First-principles data

We ran r2SCAN meta-GGA on InSb and found that its shear modulus μ is 22.5 GPa and its tensile modulus is 58 GPa. As measured, it has a shear modulus of 24.2 GPa (zincblende, isotropic polycrystal average) and a Young's modulus of 61.9 GPa (zincblende, isotropic polycrystal average).
When Sm2Co2Ga in Immm is calculated with DFT (PBEsol), the V/N is 18.2 Å³/atom.
When NaH in Fm-3m is calculated with r2SCAN meta-GGA, the density is 1.45 g/cm3, the energy relative to competing phases is -288 meV/atom and the crystal binding energy relative to isolated atoms is 1.99 eV per atom. Experiment gives it a density of 1.39 g/cm³ (cubic) and a cohesive energy of 91.8 kcal/mol (298 K).
We ran r2SCAN meta-GGA on CaPbTi2O6 in R3 and found that its calculated band gap is 2.66 eV.